monoclinic ordered MoTe$_{1.75}$S$_{0.25}$ (Cm), ε$_{biax}$ = -1.5% in the (001) plane / LDA / calculated E$_g$^dir 0.763 eV
monoclinic TiPtS$_2$Se$_2$ (C2/m) / PBE+D3(BJ) / volume 19.4 Å^3/atom
rhombohedral Mn$_3$CuO$_4$ (R$\bar{3}$m) / PBEsol / unit-cell edge length a 3.058 Å / unit-cell parameter c 29.59 Å / volumetric mass density 6.075 g/cc / average nearest-neighbor distance 2.114 Å
monoclinic ordered AlP$_{0.5}$As$_{0.5}$ (Cm), external pressure of 3 GPa / PBEsol / hole conductivity effective mass (directional harmonic mean) 0.300 mₑ
cubic IrIn$_6$Si$_2$O$_8$ (Fm$\bar{3}$m) / PBE / formation enthalpy -1.57 eV per atom
trigonal Co$_3$Ag$_2$Cu (P3m1) / PBE / unit-cell edge length a 2.672 Å / unit-cell parameter c 26.21 Å / volumetric mass density 9.342 g/cc / average nearest-neighbor distance 2.557 Å
orthorhombic AlB$_2$N$_3$ (Fmm2), external pressure of 1 GPa / rev-vdW-DF2 / unit-cell edge length a 2.677 Å / lattice parameter b 6.557 Å / unit-cell parameter c 14.32 Å / volumetric mass density 2.395 g/cc / average nearest-neighbor distance 1.496 Å / minimum first-shell distance around B 1.429 Å
SnGeSi14 (P-42m) / PET-OMAD-S (machine-learned potential) / formation enthalpy 0.04 eV per atom
NiAl (P213) / PET-OMat-S (machine-learned potential) / formation enthalpy -0.64 eV per atom [experimental value: NiAl (Pm-3m): formation enthalpy -118 kJ/mol, or -0.609 eV/atom (ordered)]
TaNb$_2$Te$_6$, sheet / r2SCAN / work function φ 4.76 eV
monoclinic RuRhAl$_2$ (Pm) / PBE / mean density of states in a window of roughly ±0.4 eV centred on E$_F$ 0.362 states/eV per atom
tetragonal ZnSn$_3$O$_4$ (I4mm), [001] axis strained uniaxially by -1% / PBE+D3(BJ) / volume 16.9 Å^3/atom
NaMnVF6 (P42nm), +1% biaxial strain in the (001) plane, other dimensions held / CHGNet 0.3.0 (machine-learned potential) / strain energy 0.857 meV/atom / mean in-plane stress σ$_∥$ (positive = tensile) 0.954 GPa
rhombohedral SnCSi$_6$ (R3m), ε$_{biax}$ = +1.5% in the (0001) plane / PBE / ε$_{zz}$ (z normal to the (0001) plane) -0.719 %
α-quartz silica (P3$_1$21), [0001] axis strained by +2%, remaining dimensions unchanged / PBEsol / strain energy 1.116 meV/atom / longitudinal stress in uniaxial tension (+) or compression (−) 1.799 GPa
trigonal lithium indium diselenide (P3m1) / PBEsol / volume 25.7 Å^3/atom
Hf3ZrSe8 (P-42m) / HSE06@PBE / calculated band gap E$_g$ 1.23 eV
monoclinic ScIn$_4$AlN$_6$ (Cm), [100] axis strained uniaxially by -2% / PBE / unit-cell edge length a 12.53 Å / lattice parameter b 3.503 Å / unit-cell parameter c 8.304 Å / volumetric mass density 5.793 g/cc / average nearest-neighbor distance 2.062 Å / minimum first-shell distance around Al 1.912 Å
Au3In2 (P-3m1) / PBE / volume 22.0 Å^3/atom
tetragonal Ag$_2$InGaS$_4$ (I$\bar{4}$) / PBE / calculated E$_g$^dir 0.622 eV
CaBi3 (Pm-3m) / LDA (VWN) (remark: doubtful) / mean density of states in a window of roughly ±0.2 eV centred on E$_F$ 0.453 states/eV per atom / mean Fermi velocity ⟨v$_F$⟩ 9.667 10⁵ m/s
hexagonal LaRu$_3$GeSi (P$\bar{6}$c2) / SevenNet-l3i5 (machine-learned potential) (remark: doubtful) / formation enthalpy -0.57 eV per atom
orthorhombic NiCuZn$_2$ (Pmmm), ε$_{biax}$ = +1.2% in the (010) plane / PET-OMat-S (machine-learned potential) / strain energy 0.732 meV/atom / mean in-plane stress σ$_∥$ (positive = tensile) 0.919 GPa
WMoTe4 (P-6m2) / LDA (remark: doubtful) / hole conductivity effective mass (directional harmonic mean) 0.543 mₑ
monoclinic ScAl$_2$BN$_4$ (Pm) / PET-OMAD-S (machine-learned potential) / formation enthalpy -1.22 eV per atom
Si2CO6 (C2), -1.5% biaxial strain in the (001) plane / GLLB-SC / hole conductivity effective mass (directional harmonic mean) 3.776 mₑ
ordered In$_{0.5}$Ga$_{0.5}$Se, sheet, both in-plane lattice constants changed by -0.75% / PBE / calculated E$_g$^dir 1.657 eV
AlInGa2S6 (R3), -1.5% uniaxial strain along [11-20] / PBE+D3 / average electron effective mass 0.10 mₑ
rhombohedral Bi$_2$InSbTe$_6$ (R3m), +2.4% biaxial strain parallel to (0001), zero out-of-plane strain / PBE+D3(BJ) / strain energy 10.17 meV/atom / mean in-plane stress σ$_∥$ (positive = tensile) 2.016 GPa
Al2NP (P3m1), -1.2% uniaxial strain along [1-100] / PET-OMAD-S (machine-learned potential) / lowest optical phonon frequency at Γ (imaginary shown as negative) 157.0 cm⁻¹
tetragonal TiAl$_2$ (I4/mmm) / PBEsol / basal-plane resistivity scaling figure of merit (ρ$_{0λ}$) 12.34 10⁻¹⁶ Ω m² / (ρλ)_c 13.71 10⁻¹⁶ Ω m²
NaMgF3 (Pnma) / PBEsol / average electron effective mass 0.54 mₑ